Simulation summary

At the PBEsol level, alpha-cristobalite GeO2 (P41212) ([110] axis strained uniaxially by -1.6%) shows a mean transverse strain of 0.335 %. According to r²SCAN, CdSc2SnO6 (R3) ([0001] axis strained uniaxially by -1%) has a mean transverse strain of 0.255 %. According to PBEsol, Na2ScInCl6 (R3) (+0.75% uniaxial strain along [1-100]) has a mean transverse strain of -0.309 %. According to HSE06, wurtzite ZnSe ([11-20] axis strained uniaxially by -3%) has a mean transverse strain of 0.840 %. At the r²SCAN level, Cd5Zn2Se2Te5 (R3m) ([0001] axis strained uniaxially by +0.8%) shows a mean transverse strain of -0.238 %. At the r²SCAN level, SrFeCr2O8 (P-3m1) ([11-20] axis strained uniaxially by -2%) shows a mean transverse strain of 0.737 %. According to HSE06, NiMoF6 (R-3) (+2.4% uniaxial strain along [0001]) has a mean transverse strain of -1.202 %. According to r²SCAN, Ta2W4Mo (R-3m) ([0001] axis strained uniaxially by +2.4%) has a mean transverse strain of -0.772 %. According to r²SCAN, rutile VO2 (P42/mnm) (+1.5% uniaxial strain along [110]) has a mean transverse strain of -0.197 %. At the r²SCAN level, YPt2Sn (P63/mmc) (-3% uniaxial strain along [1-100]) shows a mean transverse strain of 1.137 %. At the r²SCAN level, CsSn2Br5 (I4/mcm) ([110] axis strained uniaxially by +1.5%) shows a mean transverse strain of -0.342 %. According to PBEsol, 21R-SiC (R3m) ([1-100] axis strained uniaxially by -3%) has a mean transverse strain of 0.494 %. According to r²SCAN, Ag3Au3O4 (R-3m) ([0001] axis strained uniaxially by +2.4%) has a mean transverse strain of -0.616 %. At the r²SCAN level, Al4ZrTi2O12 (R-3) ([11-20] axis strained uniaxially by +1.5%) shows a mean transverse strain of -0.434 %. According to PBEsol, La2Al2Pb3Ge (P3m1) ([11-20] axis strained uniaxially by +0.8%) has a mean transverse strain of -0.321 %. According to r²SCAN, Hg6S4SeTe (P3m1) ([11-20] axis strained uniaxially by -1%) has a mean transverse strain of 0.382 %. At the r2SCAN+D3(BJ) level, Hf3TiSe5Te3 (P3m1) (+0.8% uniaxial strain along [1-100]) shows a mean transverse strain of -0.158 %. At the r²SCAN level, Sr4Li3AgTe4F4 (I-42m) ([110] axis strained uniaxially by -2%) shows a mean transverse strain of 0.564 %. At the r²SCAN level, Y3PdZn2 (P4/mmm) ([001] axis strained uniaxially by +2.4%) shows a mean transverse strain of -0.711 %. At the PBEsol level, Sc2CrNi9 (P4/mmm) (+0.5% uniaxial strain along [001]) shows a mean transverse strain of -0.169 %. According to HSE06, RaAs2O6 (P-31m) ([1-100] axis strained uniaxially by +0.8%) has a mean transverse strain of -0.211 %. According to HSE06+D3, S (P3221) ([0001] axis strained uniaxially by +0.5%) has a mean transverse strain of -0.111 %. At the r²SCAN level, TaP (I41md) (-1% uniaxial strain along [001]) shows a mean transverse strain of 0.269 %. At the PBEsol level, NpRh2Ge2 (I4/mmm) (+3% uniaxial strain along [001]) shows a mean transverse strain of -0.845 %. At the r2SCAN+D3(BJ) level, SnPt2S2Se4 (P3m1) ([1-100] axis strained uniaxially by +2.4%) shows a mean transverse strain of -1.017 %. At the r²SCAN level, Hf2Ge (I4/mcm) ([110] axis strained uniaxially by -3%) shows a mean transverse strain of 0.759 %. At the r²SCAN level, Mg2Ag3Cd3 (P-6m2) ([1-100] axis strained uniaxially by -1.6%) shows a mean transverse strain of 0.482 %. According to r²SCAN, tetragonal Mo2B (I4/mcm) (-0.5% uniaxial strain along [001]) has a mean transverse strain of 0.151 %. At the HSE06 level, CdZnTe2 (P-4m2) (+1% uniaxial strain along [110]) shows a mean transverse strain of -0.374 %. According to r²SCAN, Ti6ZnSn (P4/mmm) ([001] axis strained uniaxially by -1%) has a mean transverse strain of 0.389 %. According to r²SCAN, PtTl2F6 (P-3m1) ([1-100] axis strained uniaxially by -1.5%) has a mean transverse strain of 0.612 %. According to r²SCAN, RhPd4Zn5 (P4/mmm) ([001] axis strained uniaxially by +2%) has a mean transverse strain of -0.729 %.